The reaction O-[C4H12NSi]* + MoCl5 → O-MoCl4* + [C4H12NSi]Cl at a full inhibitor layer of bis(dimethylamino)dimethylsilane (bound by SiMe2(NMe2)2 + H* → SiC4H12N* + C2H7N; 1.8 per nm²) on amorphous Al2O3 with 7.2 OH/nm² (supercell area of 1.11 nm²) was studied in rev-vdW-DF2//r²SCAN+rVV10 (remark: not checked against measurements; an unconfirmed saddle; one patch of a glass that a learned potential made; other bonds change too; the slab has a lower form), where its saddle-point energy relative to the isolated reactants equals 0.49 eV and its activation barrier relative to the adsorbed state equals 1.11 eV.
Within ωB97M-V//r²SCAN+rVV10, the reaction MoO2Cl2 → MoO2Cl* + Cl* on hydroxylated m-ZrO2(-111) slab carrying 4.5 bridging OH per nm² (supercell area of 1.33 nm²) (remark: r2SCAN+rVV10 missed its lab check on barriers; other bonds change too) is found to have a saddle-point energy relative to the isolated reactants of -2.10 eV.
The reaction Si-Si + H2O → Si-OH + H-Si of one molecule with one Si-Si bond in hydrogenated amorphous silicon carbide (a-SiC:H, 42 at.% H, Si40C44H60 cell) (Si–Si scission at a site chosen as representative, 2.31 Å bond, target Si bound to 1 H, 2 C and 1 Si, leaving-group Si to 2 C and 2 Si at 103°, 113° and 114° to the cleaved bond) was studied in rev-vdW-DF2 on r²SCAN+rVV10 geometries (remark: barely checked against measurements; the glass is a bond-switching model; other bonds change too; probably about 0.2 eV too low, to judge by coupled cluster on molecules), where its E(TS) − E(free molecule) − E(empty glass) equals 2.30 eV and its reaction barrier measured from the molecule's most stable state beside the bond equals 2.48 eV.
The reaction [C4H7O2]* + MoO2Cl2 → Cl* + [C4H7O2]MoO2Cl at a full inhibitor layer of butanoic acid (bound by nPrCOOH + OH* → C4H7O2* + H2O; 3.4 per nm²) on amorphous SiO2 with 4.1 OH/nm² (supercell area of 1.45 nm²) was studied in r²SCAN+rVV10 (remark: not checked against measurements; one patch of a glass that a learned potential made; the slab has a lower form), where its saddle-point energy relative to the isolated reactants equals 1.08 eV, its activation barrier relative to the adsorbed state equals 1.87 eV, its reaction energy from the separated reactants to the adsorbed products equals -0.49 eV and its ΔE, separated reactants → separated products equals 0.50 eV.
Within r²SCAN+rVV10, the reaction Ru(chd)(CO)3 → C9H7O3Ru* + H* (by C-H scission, on the surface's metal atoms; Ru(chd)(CO)3 = tricarbonyl(1,3-cyclohexadiene)ruthenium) at a full inhibitor layer of pyridine (bound by pyridine → C5H4N* + ½ H2; 4.5 per nm²) on clean TiN (100) facet (supercell area of 1.78 nm²) (remark: not checked against measurements; from a constrained structure, not a true saddle) is found to have a saddle-point energy relative to the isolated reactants of 3.10 eV and a TS energy on the inhibited surface relative to that on the uninhibited surface, each at its best site of 3.45 eV.
Within r²SCAN+rVV10, the reaction O-[C4H12NSi]* + HfCl4 → O-HfCl3* + [C4H12NSi]Cl at a full inhibitor layer of bis(dimethylamino)dimethylsilane (bound by SiMe2(NMe2)2 + H* → SiC4H12N* + C2H7N; 1.7 per nm²), less one molecule per cell, on amorphous HfO2 with 6.7 OH/nm² (supercell area of 1.19 nm²) (remark: not checked against measurements; from a constrained structure, not a true saddle; one patch of a glass that a learned potential made; other bonds change too) is found to have a saddle-point energy relative to the isolated reactants of -0.32 eV and an activation barrier relative to the adsorbed state of 1.83 eV.
The reaction Si-H + CH3OH → Si-OCH3 + H2 of one molecule with one Si-H bond in hydrogenated amorphous silicon nitride (SiN:H) with 20% H (modelled as Si44N62H26) (at one 1.49 Å bond picked for a low product, with the attacked Si bonded to 1 H and 3 N, and the leaving H to 1 Si) was studied in r²SCAN on r²SCAN+rVV10 geometries (remark: barely checked against measurements; the glass is a bond-switching model; probably about 0.2 eV too low, to judge by coupled cluster on molecules), where its E(TS) − E(free molecule) − E(empty glass) equals 1.79 eV and its reaction barrier measured from the molecule's most stable state beside the bond equals 2.13 eV.
Within optB88-vdW//r²SCAN+rVV10, the reaction HfCp(NMe2)3 → C11H22HfN3* + H* (by C-H scission; HfCp(NMe2)3 = (cyclopentadienyl)tris(dimethylamido)hafnium) at a full inhibitor layer of 2,2,6,6-tetramethyl-3,5-heptanedione (enol) (bound by Hthd → C11H19O2* + ½ H2; 1.3 per nm²) on clean Cu(111) (supercell area of 1.48 nm²) (remark: not checked against measurements; the inhibitors move aside, over an unknown barrier) is found to have a saddle-point energy relative to the isolated reactants of -0.12 eV, an activation barrier relative to the adsorbed state of 1.12 eV and a TS energy on the inhibited surface relative to that on the uninhibited surface, each at its best site of 0.41 eV.
The reaction [C2F3O2]* + Hf(NMe2)4 → NMe2* + [C2F3O2]Hf(NMe2)3 (Hf(NMe2)4 = tetrakis(dimethylamido)hafnium) at a full inhibitor layer of CF3COOH (bound by CF3COOH + NH2* → C2O2F3* + NH3; 3.4 per nm²), less one molecule per cell, on amorphous Si3N4 with 4.3 NH2 and 4.3 NH per nm² (1.16 nm² cell) was studied in rev-vdW-DF2//r²SCAN+rVV10 (remark: not checked against measurements; an unconfirmed saddle; its edge-sharing tetrahedra may be unusually reactive; one patch of a glass that a learned potential made; the slab has a lower form), where its saddle-point energy relative to the isolated reactants equals 1.54 eV and its activation barrier relative to the adsorbed state equals 2.21 eV.
Within r²SCAN+rVV10, the reaction P=O + HF → P(F)-OH of one molecule with one P=O bond in Si32P4O74 supercell representing PSG with Si/P = 8 (at one 1.45 Å bond chosen for a low-energy saddle point, where the P under attack has 4 O neighbours and the O of the double bond has 1 P) (remark: barely checked against measurements; the glass is a bond-switching model; other bonds change too; probably about 0.2 eV too low, to judge by coupled cluster on molecules; the highest of 2 saddles) is found to have an E(TS) − E(free molecule) − E(empty glass) of -0.05 eV and a reaction barrier measured from the molecule's most stable state beside the bond of 0.63 eV.
Within optB88-vdW//r²SCAN+rVV10, the reaction [C5H13O2Si]* + Mo(NtBu)2(NMe2)2 → NMe2* + [C5H13O2Si]Mo(NtBu)2(NMe2)* (Mo(NtBu)2(NMe2)2 = bis(tert-butylimido)bis(dimethylamido)molybdenum) at a full inhibitor layer of trimethoxy(propyl)silane (bound by Si(nPr)(OMe)3 → SiC5H13O2* + CH2O* + ½ H2; 2.0 per nm²) on clean Mo(110) (supercell area of 1.54 nm²) (remark: not checked against measurements; from a constrained structure, not a true saddle) is found to have a saddle-point energy relative to the isolated reactants of 1.91 eV and an activation barrier relative to the adsorbed state of 3.06 eV.
Within r²SCAN+rVV10, the reaction MoCl5 → MoCl4* + Cl* at a full inhibitor layer of acetylacetone (enol) (bound by Hacac + OH* → C5H7O2* + H2O; 3.1 per nm²), less one molecule per cell, on amorphous Ta2O5 with 4.7 OH per nm² (1.27 nm² cell) (remark: not checked against measurements; from a constrained structure, not a true saddle; one patch of a glass that a learned potential made; the reference layer relaxed to a lower form; the slab has a lower form) is found to have a saddle-point energy relative to the isolated reactants of -0.93 eV and an activation barrier relative to the adsorbed state of 0.50 eV.
Within r²SCAN+rVV10, the reaction Ru(tmm)(CO)3 → C7H5O3Ru* + H* (by C-H scission; Ru(tmm)(CO)3 = tricarbonyl(trimethylenemethane)ruthenium) on clean Ru(0001) (supercell area of 1.01 nm²) (remark: this method missed its lab check on barriers) is found to have a saddle-point energy relative to the isolated reactants of -3.63 eV.
Within ωB97M-V//r²SCAN+rVV10, the reaction O-H* + HfCl4 → O-HfCl3* + HCl at a full inhibitor layer of butanethiol (bound by BuSH + OH* → C4H9S* + H2O; 2.7 per nm²) on amorphous TiO2 with 4.1 OH/nm² (supercell area of 1.46 nm²) (remark: not checked against measurements; an unconfirmed saddle; one patch of a glass that a learned potential made) is found to have a saddle-point energy relative to the isolated reactants of -1.05 eV, an activation barrier relative to the adsorbed state of 1.17 eV and a TS energy on the inhibited surface relative to that on the uninhibited surface, each at its best site of 0.39 eV.
Within rev-vdW-DF2//r²SCAN+rVV10, the reaction Ru(EtCp)2 → C14H17Ru* + H* (by C-H scission; Ru(EtCp)2 = bis(ethylcyclopentadienyl)ruthenium) at a full inhibitor layer of acetic acid (bound by AcOH → C2H3O2* + ½ H2; 6.8 per nm²) on clean Co(0001) (supercell area of 1.47 nm²) (remark: not checked against measurements; an unconfirmed saddle; the inhibitors move aside, over an unknown barrier) is found to have a saddle-point energy relative to the isolated reactants of 1.51 eV, an activation barrier relative to the adsorbed state of 2.08 eV and a TS energy on the inhibited surface relative to that on the uninhibited surface, each at its best site of 1.90 eV.
The etch step (*Si)SiCl3 + Cl(g) → *Si• + SiCl4(g) (Cl• breaking the last Si-Si back bond; once the site has reacted with 2 Cl2) on mono-Cl-terminated Si(100)-(2×1) (one Cl bonded to each dimer atom) (cell area 1.18 nm²) was studied in rev-vdW-DF2//r²SCAN+rVV10 (remark: r2SCAN+rVV10 missed its lab check on barriers; includes the strain of a crowded layer; semilocal DFT tends to lower or remove radicals' barriers; without the halogen atom's spin-orbit coupling), where its ΔE_TS (relative to the separated reactants) equals -0.14 eV.